DFT results

HSE06 on r2SCAN+rVV10 geometries predicts that a 3-layer stack of GaS in AbbA CaaC AbbA stacking (stacking sequence read from the bottom up, capital letters denote anions) (remark: not checked against measurements) has a fraction of the CBM probability density in layer 2 from the bottom of 56 % and a fraction of the CBM probability density in layer 3 from the bottom of 22 %.

rev-vdW-DF2 with spin-orbit coupling gives a 3-layer stack of WSi2N4 in AbBcBbA BcCaCcB AbBcBbA stacking (stacking sequence read from the bottom up, capital letters denote anions) (remark: not checked against measurements) a fraction of the CBM probability density in layer 2 from the bottom of 100 % and a fraction of the CBM probability density in layer 3 from the bottom of 0.00 %.

HSE06 on r2SCAN+rVV10 geometries predicts that a stack of WSe2, MoSe2 and WSe2 (bottom to top) in AbA CaC AcA stacking (sites lettered from the bottom, anions in capitals, strained to a common lattice) (remark: not checked against measurements) has a fraction of the CBM probability density in layer 2 from the bottom of 100 % and a fraction of the CBM probability density in layer 3 from the bottom of 0.00 %.

rev-vdW-DF2 with spin-orbit coupling predicts that a 3-layer stack of WS2 in AbA CaC AcA stacking (sites lettered from the bottom, anions in capitals) (remark: not checked against measurements) has a fraction of the CBM probability density in layer 2 from the bottom of 62 % and a fraction of the CBM probability density in layer 3 from the bottom of 15 %.

r2SCAN+rVV10 predicts that a stack of MoS2, MoS2 and WS2 (bottom to top) in AbA BaB CbC stacking (site letters run upward, cations lowercase and anions uppercase, layers constrained to equal in-plane lattice constants) (remark: not checked against measurements) has a fraction of the CBM probability density in layer 2 from the bottom of 100 % and a fraction of the CBM probability density in layer 3 from the bottom of 0.00 %.

rev-vdW-DF2 with spin-orbit coupling gives a stack of α-In2Se3 (fourfold side up), α-In2Se3 (fourfold side down) and α-In2Se3 (fourfold side down) (bottom to top) in AcBbA CbBaC AbBcA stacking (stacking sequence read from the bottom up, capital letters denote anions) (remark: not checked against measurements; rough, as the gap is nearly or fully closed) a fraction of the CBM probability density in layer 2 from the bottom of 2 % and a fraction of the CBM probability density in layer 3 from the bottom of 97 %.

rev-vdW-DF2 with spin-orbit coupling gives a 3-layer stack of BN in Ab Ca Ab stacking (stacking sequence read from the bottom up, capital letters denote anions) (remark: not checked against measurements) a fraction of the CBM probability density in layer 2 from the bottom of 42 % and a fraction of the CBM probability density in layer 3 from the bottom of 29 %.

r2SCAN+rVV10 gives a 3-layer stack of MoSi2N4 in AbBcBbA BcCaCcB AbBcBbA stacking (stacking sequence read from the bottom up, capital letters denote anions) (remark: not checked against measurements) a fraction of the CBM probability density in layer 2 from the bottom of 100 % and a fraction of the CBM probability density in layer 3 from the bottom of 0.00 %.